Computed values

When TaCo2 [Cmcm] is calculated with PET-OMat-S (machine-learned potential), the formation energy per atom is -0.18 eV atom⁻¹.
When rhombohedral CoCrO6Y2 [R-3] is calculated with PET-OMat-S (machine-learned potential), the V/N is 10.9 Å3/atom.
When tetragonal ordered Mg0.2Cd0.8O [I4/m] (uniaxial ε_[100] = +2%, ε⊥ = 0) is calculated with GGA-PBEsol, the computed energy band gap is 0.00 eV.
We ran r2SCAN+rVV10 on rhombohedral As2GeTe4 [R-3m] (ε_biax = -1% in the (0001) plane) and found that its (0001) out-of-plane strain is 1.121 %.
We ran r²SCAN on ScZr2In3 [Cmmm] (-3.6% biaxial strain in the (010) plane, other dimensions held) and found that its electronic DOS in a window of about ±0.2 eV centered on the Fermi energy is 0.697 states/eV per atom, its strain energy Es is 41.52 meV/atom and its average of the two in-plane principal stresses (tension taken as positive) is -9.071 GPa.
When LiZrPd2 [P63/mmc] is calculated with r²SCAN, the V/N is 16.6 Å3/atom.
We ran WC+SOC on half-Heusler InLiSn [F-43m] and found that its electronic DOS in a window of about ±0.2 eV centered on the Fermi energy is 0.070 states/eV per atom.
We ran r2SCAN+rVV10 on cubic perovskite potassium cadmium fluoride and found that its computed direct band gap is 5.620 eV.
When cubic Co7W [Fm-3m] (ε_biax = +1% in the (001) plane) is calculated with PET-OMat-S (machine-learned potential), the V/N is 11.4 Å3/atom.
We ran HSE on monoclinic Pb3S6Sn2Zn [C2/m] and found that its CBM effective mass is 0.18 m_0.
We ran LDA on orthorhombic Al3NiPt2 [Fmmm] and found that its electronic DOS in a window of about ±0.4 eV centered on the Fermi energy is 0.599 states/eV per atom.
When cubic plutonium dodecaboride [Fm-3m] (under uniaxial strain of +2% in the [001] direction) is calculated with GGA-PBEsol, the net magnetization is 0.32 μ_B/atom.
When Na3AsS4 [Pmn21] (on the lattice of Ag3AsS4) is calculated with r²SCAN, the average nearest-neighbor distance ⟨dNN⟩ is 2.386 Å and the average of the 4 shortest interatomic distances from the Na site is 2.800 Å.
We ran PBEsol+SOC on cubic PtPu [Pm-3m] and found that its net magnetization is 2.46 μ_B/atom. As measured, PtPu (CrB type, Cmcm) has a saturation moment per atom of 0.1 μB (approximate, magnetization).
When tetragonal AsLa2N [P4/mmm] is calculated with r²SCAN, the V/N is 24.7 Å3/atom.
When BaSr4Ca [Amm2] is calculated with HSE, the computed energy band gap is 0.00 eV.